Calculated properties

When Co2LaNaO5 (Pnma) is calculated with r2SCAN+U, the volume is 11.2 Å³ per atom. When the AlSc2Si2 (310) surface (P4/mbm) is calculated with r2SCAN, the surface energy is 1.34 J/m². We ran r2SCAN+rVV10 on the LiVO4H2 (101) surface (C2) and found that its ionization energy is 7.44 eV. When the CdAgBa3S3F3 (021) surface (C222) is calculated with r2SCAN, the surface energy is 0.55 J/m².